Computed values

We ran HSE06 on r2SCAN+rVV10 geometries on tetragonal P42/nmc HfO2 (in-plane cell vectors of the polar phase's (101) plane scaled by +2% biaxial strain, own orientation of lowest energy) (remark: not checked against measurements; the tetragonal cell is distorted, and is tetragonal only on average) and found that its HOMO energy relative to the polar Pca2_1 film, anion-aligned is -0.22 eV and its conduction-band offset relative to the polar Pca21 film (anion-aligned) is 0.07 eV.